Simulation summary

Task: estimate the HSE12s result for cubic VCo2Ge in No. 225.
Answer: density of states within about 0.2 eV of the Fermi level 0.426 states/eV per atom, spin polarisation near the Fermi level -43.74 % and largest spin moment on one atom 1.903 μB

Q: What does rev-vdW-DF2 give for tetragonal CaAg6Ge2 in No. 123 (under biaxial strain of +2% in the (001) plane, other dimensions fixed)?
A: The density of states within about 0.2 eV of the Fermi level is 0.291 states/eV per atom.

Q: What does r²SCAN+rVV10 give for hexagonal Nb2AlN in No. 194?
A: The density of states within about 0.2 eV of the Fermi level is 0.262 states/eV per atom.

Task: estimate the revTPSS result for cubic WSi in No. 198.
Answer: density of states within about 0.2 eV of the Fermi level 0.573 states/eV per atom

Q: What does r²SCAN+rVV10 give for monoclinic PtTaNbTe6 in No. 8 (-1.5% isotropic strain within the (001) plane)?
A: The density of states within about 0.2 eV of the Fermi level is 0.224 states/eV per atom, the energy relative to the unstrained cell is 3.004 meV/atom and the mean in-plane stress, positive in tension is -1.197 GPa.

Task: estimate the r²SCAN+SOC result for tetragonal CuNb2Sb3 in No. 115.
Answer: density of states within about 0.2 eV of the Fermi level 0.541 states/eV per atom

Q: What does PBEsol+SOC give for hexagonal ordered Ti0.5Zr0.5N in No. 187?
A: The density of states within about 0.2 eV of the Fermi level is 0.287 states/eV per atom and the mean Fermi velocity is 4.166 10⁵ m/s.

Q: What does MS-B86bl give for Al4N2PAs in Cm?
A: The density of states within about 0.2 eV of the Fermi level is 0.065 states/eV per atom.

Task: estimate the WC result for hexagonal UPt2Sn in No. 194 (+1.6% isotropic strain within the (0001) plane).
Answer: density of states within about 0.2 eV of the Fermi level 1.593 states/eV per atom, spin polarisation near the Fermi level 43.23 % and largest spin moment on one atom 1.220 μB

Task: estimate the r²SCAN+SOC result for ZrIrSi in P-62m.
Answer: density of states within about 0.2 eV of the Fermi level 0.421 states/eV per atom

Task: estimate the HISS result for FeCo2PtNi4 in Pmmm.
Answer: density of states within about 0.2 eV of the Fermi level 0.219 states/eV per atom, spin polarisation near the Fermi level -32.82 % and largest spin moment on one atom 3.430 μB

Q: What does GAM give for tetragonal Hf3ScAs2 in No. 115?
A: The density of states within about 0.2 eV of the Fermi level is 0.638 states/eV per atom.

Q: What does DFT-r2SCAN give for MnPt2Co3 in C2/m?
A: The density of states within about 0.2 eV of the Fermi level is 0.696 states/eV per atom, the spin polarisation near the Fermi level is -55.12 % and the largest spin moment on one atom is 3.813 μB.

Q: What does DFT (LDA) give for tetragonal La2CuAu3Sn4 in No. 115?
A: The density of states within about 0.2 eV of the Fermi level is 0.399 states/eV per atom.

Q: What does AM05 give for tetragonal ordered SrCd1.5Zn0.5Ga2 in No. 115 (remark: doubtful)?
A: The density of states within about 0.2 eV of the Fermi level is 0.342 states/eV per atom.

Q: What does optB88-vdW give for Mo3Co2Cu3 in R32 (on the lattice of Mo3Ir2Cu3)?
A: The density of states within about 0.2 eV of the Fermi level is 0.932 states/eV per atom, the spin polarisation near the Fermi level is -1.99 % and the largest spin moment on one atom is 0.495 μB.

Q: What does DFT-PBEsol give for hexagonal Nb4Zn3 in No. 191 (remark: doubtful)?
A: The density of states within about 0.2 eV of the Fermi level is 0.638 states/eV per atom.

Q: What does DFT-PBEsol give for Mn2CoSi in F-43m?
A: The density of states within about 0.2 eV of the Fermi level is 0.772 states/eV per atom, the mean Fermi velocity is 1.355 10⁵ m/s, the spin polarisation near the Fermi level is 97.55 % and the largest spin moment on one atom is 2.495 μB.

Task: estimate the GAM result for rhombohedral Mo2CdC in No. 160.
Answer: density of states within about 0.2 eV of the Fermi level 0.772 states/eV per atom and mean Fermi velocity 3.280 10⁵ m/s

Task: estimate the HSE12s result for tetragonal AuHg4 in No. 139 (using the AuAg4 cell parameters).
Answer: density of states within about 0.2 eV of the Fermi level 0.287 states/eV per atom

Q: What does DFT-HSE06 give for monoclinic Ni3AgSn2Sb in No. 8 (under biaxial strain of +3% in the (100) plane, other dimensions fixed)?
A: The density of states within about 0.2 eV of the Fermi level is 0.315 states/eV per atom, the energy relative to the unstrained cell is 22.14 meV/atom and the mean in-plane stress, positive in tension is 6.318 GPa.

Task: estimate the DFT-PBEsol result for tetragonal W2CoPt2Ni in No. 99.
Answer: density of states within about 0.2 eV of the Fermi level 1.060 states/eV per atom, spin polarisation near the Fermi level -47.40 %, shear modulus (Hill average) 138.2 GPa, Young's modulus (Hill average) 356.3 GPa, elastic constant C11 540.3 GPa and elastic constant C12 127.4 GPa

Task: estimate the DFT-PBEsol result for tetragonal Mg5PrLu2 in No. 139 (remark: doubtful: the run may have ended in a false, metastable or unconverged electronic or spin state).
Answer: density of states within about 0.2 eV of the Fermi level 2.450 states/eV per atom and spin polarisation near the Fermi level 70.38 %

Q: What does DFT (LDA) give for tetragonal Y2Au5P2 in No. 123?
A: The density of states within about 0.2 eV of the Fermi level is 0.464 states/eV per atom.

Q: What does DFT-HSE06 give for cubic Zr3Mo5 in No. 229?
A: The density of states within about 0.2 eV of the Fermi level is 1.073 states/eV per atom.

Task: estimate the rev-vdW-DF2 result for rhombohedral TiSnPtSe6 in No. 146.
Answer: density of states within about 0.2 eV of the Fermi level 0.304 states/eV per atom

Task: estimate the MS-B86bl result for orthorhombic V2FeC2 in No. 36.
Answer: density of states within about 0.2 eV of the Fermi level 0.674 states/eV per atom, spin polarisation near the Fermi level -7.84 % and largest spin moment on one atom 1.648 μB

Task: estimate the DFT-PBEsol result for trigonal Na2MoF6 in No. 162 (+1.5% isotropic strain within the (10-10) plane).
Answer: density of states within about 0.2 eV of the Fermi level 0.875 states/eV per atom, spin polarisation near the Fermi level 100 % and largest spin moment on one atom 1.689 μB

Q: What does DFT-HSE06 give for LiRhSi2 in P4/nmm?
A: The density of states within about 0.2 eV of the Fermi level is 0.214 states/eV per atom.

Q: What does AM05 give for chromium gallium carbide MAX phase (-2% isotropic strain within the (0001) plane)?
A: The density of states within about 0.2 eV of the Fermi level is 0.762 states/eV per atom.

Q: What does DFT-PBEsol give for hexagonal Y6NiGe2 in No. 189 (-1% isotropic strain within the (10-10) plane)?
A: The density of states within about 0.2 eV of the Fermi level is 1.347 states/eV per atom, the energy relative to the unstrained cell is 1.264 meV/atom and the mean in-plane stress, positive in tension is -0.888 GPa.

Q: What does optPBE-vdW give for monoclinic ordered Co2AlSi1.5Ge0.5 in No. 8 (under 5 GPa)?
A: The density of states within about 0.2 eV of the Fermi level is 0.307 states/eV per atom.